First-principles data

Task: estimate the r²SCAN result for a substitutional Cu impurity at the Ni site (Cu_Ni) in Co3Ni2Si10 (cobalt nickel silicide) in P-1, No. 2 (1 out of 4).
Answer: density of electronic states g(E) within roughly 0.4 eV on either side of the Fermi level 0.175 states/eV per atom

Task: estimate the PBE result for a neutral Ge vacancy (V_Ge) (next to 1 Pb and 3 Si) in PbSiGe2 in P3m1, No. 156 (supercell of 32 atoms).
Answer: density of electronic states g(E) within roughly 0.4 eV on either side of the Fermi level 0.311 states/eV per atom